According to PET-OMat-S (machine-learned potential), MnCoB in Pnma, No. 62 (remark: not the ground state) has a ΔEf of -0.3 eV/atom. At the WC level, VW2MoSi8 in P2/m, No. 10 ((010) plane strained biaxially by +2%) shows a DOS within ~0.4 eV of EF of 0.261 states/eV per atom. At the DFT-PBE level, GeSi2O6 in C2 shows a CBM effective mass of 0.54 m₀. At the SevenNet-0 (machine-learned potential) level, Na2Mg2CO in R3m, No. 160 shows a cell volume per atom of 16 Å³ per atom. Experimentally, unstrained AlN (wurtzite, P63mc) has a static permittivity of 8.5 (approximate). According to DFT-PBEsol, wurtzite AlN in P63mc, No. 186 (under +0.75% shear between [0001] and [1-100]) has a static dielectric constant ε0 of 9. At the MACE-MPA-0 (machine-learned potential) level, Ba2HgB2O6 in R-3m, No. 166 shows a minimum optical phonon frequency ω_min at the Γ point (imaginary modes negative) of 55.25 1/cm. At the PBE+D3(BJ) level, Nb4S7Se in Cm, No. 8 shows a ρ of 4.903 g cm⁻³, an average nearest-neighbor distance of 2.472 Å, a lattice parameter a of 24.60 Å, a lattice parameter b of 3.318 Å, a cell length c of 5.747 Å and a conventional unit cell angle β of 102.9 degrees. According to PET-MAD-S 1.6 (machine-learned potential), Cd3Zn3S4Se2 in P3m1 has an elastic modulus C44 of 17.71 GPa. According to PBE0@PBE, a freestanding sheet of BiSbS3 has an electron affinity χ of 4.5 eV. According to DFT-r2SCAN, CrTiCN in Pm has a lattice parameter a of 5.131 Å, a lattice parameter b of 3.020 Å, a cell length c of 5.171 Å, a ρ of 5.551 g cm⁻³, an average nearest-neighbor distance of 2.096 Å and a conventional unit cell angle β of 110.0 degrees. According to r2SCAN+D3(BJ), Cu2InGaO4 in P-3m1 (remark: without LO-TO splitting) has an ω_max(Γ) of 749 1/cm. According to DFT-r2SCAN, HfTi5Si6 in Pmmm, No. 47 (20 GPa) has a largest Ti–ligand distance in the first coordination shell of 2.770 Å and a ΔV/V0 of -11.26 %. At the revPBE level, cubic perovskite PbTiO3 shows a computed Eg (direct) of 1.580 eV. Measurements on AgInS2 (I-42d) find a band gap of 1.91 eV (chalcopyrite, 300 K, direct, photoconductivity). According to DFT-PBE, chalcopyrite AgInS2 has a computed electronic band gap of 0.3 eV. According to rev-vdW-DF2, a freestanding sheet of HfZrP2ICl has an E_vac − E_VBM of 5.7 eV. At the PET-OMat-S (machine-learned potential) level, Sc2Ru3Fe3C2 in P-4m2 shows a Hill-averaged shear modulus GH of 99.14 GPa, a Young's modulus (Voigt–Reuss–Hill average) of 248.2 GPa, an elastic modulus C11 of 342.3 GPa, an elastic modulus C12 of 86.01 GPa, an elastic modulus C13 of 77.01 GPa and an elastic modulus C33 of 334.6 GPa. At the DFT-PBE level, In3GaO6 in R3, No. 146 (remark: without LO-TO splitting) shows an ω_max(Γ) of 584 1/cm. At the SevenNet-l3i5 (machine-learned potential) level, K2Sr8Si3S5 in Fmm2 (at 1 GPa) shows a cell volume per atom of 29 Å³ per atom. At the vdW-DF-cx level, LaPd3Se4 in Pm-3n, No. 223 (remark: doubtful: it includes the strain energy of another functional's geometry) shows a ΔEf of -0.8 eV/atom. At the RPBE level, InAu2Sn in F-43m, No. 216 shows a DOS within ~0.2 eV of EF of 0.480 states/eV per atom and a Fermi-surface average of vF of 11.15 10⁵ m/s. According to SevenNet-l3i5 (machine-learned potential), MnIr2NiAl4 in Cmmm, No. 65 has a cell volume per atom of 13 Å³ per atom. At the DFT (LDA) level, CdZnSSe in P3m1, No. 156 (under biaxial strain of +1% in the (0001) plane, other dimensions fixed) shows a strain energy per atom of 1.883 meV per atom and an average in-plane normal stress (+ tensile, − compressive) of 1.492 GPa. According to DFT-PBEsol, a freestanding sheet of Hf3VSe8 (under an in-plane biaxial strain of +1.6%) (remark: doubtful: the average over energy may be far from the value at the Fermi level itself, and can even change the other way) has a DOS within ~0.2 eV of EF of 0.507 states/eV per atom. At the DFT-PBE level, Ba2TiSnO6 in Fm-3m, No. 225 (remark: doubtful) shows a harmonic average of the effective mass of holes over crystal directions of 1.068 m₀.